BEEF-vdW predicts that Mo3Rh (Pm-3n, No. 223) (+1.5% biaxial strain in the (110) plane, other dimensions held) has a theoretical energy band gap of 0.0 eV. HSE12s predicts that GeSiO4 (Cmmm) has a theoretical energy band gap of 5.8 eV. HSEsol gives CSi8Sn (R3m, No. 160) a theoretical energy band gap of 0.0 eV. HSE06 gives STeW (Cm, No. 8) a theoretical energy band gap of 0.9 eV. PBEsol predicts that AuMgY2 (Fm-3m, No. 225) (+1% biaxial strain in the (111) plane) has a theoretical energy band gap of 0.0 eV. r2SCAN predicts that Nb3O9Pb2Sn (Cmmm, No. 65) has a theoretical energy band gap of 0.0 eV. HSE06 gives Sc4SnSiS2 (I-4m2) a theoretical energy band gap of 0.0 eV. HSE12s gives B2SbAs (Cm) a theoretical energy band gap of 1.2 eV. HSE06 gives Ru2TaVO8 (Imm2) (+1.2% biaxial strain in the (010) plane) a theoretical energy band gap of 0.0 eV. optB88-vdW gives CV3 (Pmmn, No. 59) a theoretical energy band gap of 0.0 eV. r2SCAN+rVV10 gives Al2Cu4NiTi (Pmmm, No. 47) (+2% biaxial strain in the (010) plane) a theoretical energy band gap of 0.0 eV. r2SCAN predicts that CaHfLa2O6 (P-6m2, No. 187) has a theoretical energy band gap of 0.8 eV. PBEsol gives Pd4In3 (R-3) (+0.75% uniaxial strain along [1-100]) a theoretical energy band gap of 0.0 eV. TM predicts that Al5Co2RhRu2 (P4/mmm, No. 123) has a theoretical energy band gap of 0.0 eV. HSE06+D3 gives C2H8FN4O4P (Cc, No. 9) (-1.5% uniaxial strain along [001], other dimensions held) a theoretical energy band gap of 6.7 eV. HSE06 gives Au3NbS3Se (R3m, No. 160) a theoretical energy band gap of 1.3 eV. HSE06 gives Al3BIn2N6 (R3, No. 146) a theoretical energy band gap of 2.8 eV. LDA predicts that Co5MoNb6 (Immm, No. 71) has a theoretical energy band gap of 0.0 eV. PBEsol gives Y2Rh6Al3B (P-6m2) a theoretical energy band gap of 0.0 eV. HSE12s predicts that GaMg (C2/m, No. 12) (+1.6% uniaxial strain along [001]) has a theoretical energy band gap of 0.0 eV. AM05 predicts that Ge3Ru4Ti (Pmmm, No. 47) has a theoretical energy band gap of 0.0 eV. DD-RSH-CAM predicts that Hf2GeSiO8 (P2/m) (on the lattice of Hf2SnSiO8) has a theoretical energy band gap of 4.3 eV. rVV10 gives HLa2LiO3 (Immm, No. 71) a theoretical energy band gap of 2.0 eV. MVS gives Hf2Sn3S2Se8 (P3m1) (+1.5% biaxial strain in the (0001) plane) a theoretical energy band gap of 1.4 eV.